DFT results

Compound & Case & Method & Remark & Change in electrostatic potential from the bottom vacuum to the top vacuum [mV] \\
\hline
polar AbA BcB configuration of parallel bilayer MoS$_2$ & vertical pressure P$_z$ = 8 GPa, site labels in bottom-up order, uppercase anions & HSE06-D3(BJ) on r2SCAN+rVV10 geometries & not checked against measurements & -135.4 \\